crystal; symmetry; case; functional; remark; result
PtRu2Ta; P4/mmm; neutral interstitial C atom, 32 atoms per supercell; r²SCAN; -; largest shift of a host atom 0.101 Å
Al2O4Zn spinel; Fd-3m; substitutional Pb impurity at the Zn site, 1 in every 4 substituted; r²SCAN; -; substitution energy 4.10 eV
Ga5Al3N4P4; Pm; neutral P vacancy (site 4 of 4), 32-atom cell, from the pure elements; MACE-MPA-0 (machine-learned potential); -; formation energy 1.42 eV
ordered ZnSe0.5Te0.5; I-42d; -; Stillinger-Weber (force field); -; "elastic constant C44 38.60 GPa; Poisson's ratio (Hill average) 0.313; longitudinal speed of sound in a polycrystal 4.632 km/s; transverse speed of sound in a polycrystal 2.418 km/s; elastic Debye temperature 273.2 K"
LaTi2Zn9; C2/m; neutral Zn vacancy (6-fold site), 36 atoms per supercell; GGA-PBEsol; -; "density of states within about 0.4 eV of the Fermi level 0.617 states/eV per atom; spin polarisation near the Fermi level -10.18 %; net spin moment of the cell 6.472 μB; largest spin moment on one atom 0.803 μB"
MgNiSc; P31m; substitutional Co impurity at the Ni site (9-fold site), 1 in every 9 substituted; DFT-LDA; doubtful: it includes the strain energy of another functional's geometry; substitution energy 0.35 eV
(110) Ba4InMg surface; P4/mmm; slab thickness = 12.0 Å; r²SCAN; -; work function 2.51 eV
BaMo3Te3; P63/m; -; GGA-PBEsol; -; "density of states within about 0.4 eV of the Fermi level 0.553 states/eV per atom; shear modulus (Hill average) 32.37 GPa; Young's modulus (Hill average) 81.56 GPa; elastic constant C11 72.50 GPa; elastic constant C12 35.12 GPa; elastic constant C13 35.26 GPa"
C2CrNb2W; P4mm; neutral C vacancy (next to 1 Cr and 5 Nb), 24 atoms per supercell; r²SCAN; -; density of states within about 0.4 eV of the Fermi level 0.468 states/eV per atom
Cd8S6SeTe; Pm; -; Stillinger-Weber (force field); -; volume 26.2 Å³/atom
V3W2Mo3; Immm; (100) surface, 7.7 Å film; r2SCAN+SOC; -; surface energy 3.56 J/m2
beta-O4SnW; -; substitutional Ga impurity at the Sn site, 1 in every 4 substituted; GGA-PBEsol; -; substitution energy 1.15 eV
(11-20) CoCuSn2 surface; P-6m2; slab thickness = 8.0 Å; r²SCAN; -; "density of states within about 0.2 eV of the Fermi level 0.514 states/eV per atom; spin polarisation near the Fermi level -13.50 %; largest spin moment on one atom 1.879 μB"
(100) Ag2GeSTe2 surface; Cmc21; slab thickness = 19.5 Å; r²SCAN; -; surface energy 0.11 J/m2
Ag2LaZn; R-3m; neutral Zn vacancy, 32 atoms per supercell; r²SCAN; -; density of states within about 0.4 eV of the Fermi level 0.643 states/eV per atom
Zn2Ge2P3Sb; C2; -; r²SCAN; doubtful; electron effective mass 0.13 m_e
α′-Ga2S3; Cc; substitutional Te impurity at the Ga site (site 1 of 2), 1 in every 24 substituted; BEEF-vdW; -; "net spin moment of the cell 0.999 μB; largest spin moment on one atom 0.294 μB"
HfNi2Si8Ti; P1; neutral Si vacancy (site 1 of 8), 36-atom simulation cell, with respect to the elemental phases; HSE; doubtful: it includes the strain energy of another functional's geometry; formation energy 0.75 eV
BiMgO6Rh2; R3; neutral O vacancy (3-fold site), 40-atom simulation cell, with respect to the elemental phases; SevenNet-0 (machine-learned potential); -; formation energy 2.46 eV
2H-Ag; -; substitutional Na dopant, 1 in every 36 substituted; PET-OMat-S (machine-learned potential); -; substitution energy -0.04 eV
A15 Nb3Te; -; -; GGA-PBEsol; -; "density of states within about 0.4 eV of the Fermi level 0.510 states/eV per atom; shear modulus (Hill average) 95.70 GPa; Young's modulus (Hill average) 244.5 GPa; elastic constant C11 329.8 GPa; elastic constant C12 109.5 GPa; elastic constant C44 87.12 GPa"
MgPt2Si2; C2/m; -; r2SCAN+SOC; -; density of states within about 0.4 eV of the Fermi level 0.266 states/eV per atom
AgF4Rh; P21/c; substitutional Pd impurity at the Rh site, 1 in every 4 substituted; PBEsol+DMFT; -; "largest lasting moment of a d shell in the paramagnet 1.755 μB; largest instantaneous moment of a d shell 1.820 μB"
GdPPt; P-6m2; -; GGA-PBEsol; -; volume 18.9 Å³/atom